Computed values

formula, space group, functional, remark, result
La2 O9 Ti3, C2/m, r2SCAN, -, band gap E_g neglecting spin-orbit coupling (r2SCAN) 2.48 eV
C14H13IN2PdS, P-1, r2SCAN+rVV10 shifted to the HSE06 gap, -, "principal refractive index at 589 nm (26° from a) 1.73; n (λ = 589 nm, E at 25° to b) 2.37; refractive index at 589 nm at 42° to the c axis 2.96"
Sb1 Ti1 Zn1, P4/nmm, r2SCAN, "metallic, and in good metals electrons carry most of the heat", K/G 1.68; longitudinal speed of sound 4.82 km s⁻¹; transverse speed of sound 2.77 km s⁻¹; mean sound velocity v_m 3.08 km s⁻¹; Θ_D 343 K; minimum phonon thermal conductivity 0.81 W/m·K
LaCuIn, P-62m, r2SCAN, -, elastic shear modulus 30.9 GPa; tensile modulus 80.3 GPa; Poisson ratio (ν) 0.30; D_calc 7.47 g/cm³; bulk modulus 65.6 GPa; universal anisotropy factor A_U 0.55
Ga3 Nb1 Ti5, P63/mcm, r2SCAN, -, "Drude plasma frequency 1.93 eV; square root of the mean-square Fermi velocity 2.27 ×10⁵ m/s; resistivity–mean free path product (ρλ) 34.7 ×10⁻¹⁶ Ω m²; ħω_p,min 1.55 eV; largest principal value of ω_p 2.52 eV; figure of merit ρλ along the optimal transport axis 20.4 ×10⁻¹⁶ Ω m²"
O12 Ru2 Yb5, C2/m, HSE06, -, calculated E_g 1.80 eV
Fe1 Ga3 Y2, P63/mmc, r2SCAN, -, electronic DOS at the Fermi energy 0.53 per eV per atom
Mg4 Sc1, I4/m, r2SCAN, -, L* (CIELAB colour) 83; a* (CIELAB colour) 3; CIELAB yellow-blue coordinate b* -6; chroma in the CIE L*a*b* colour space 6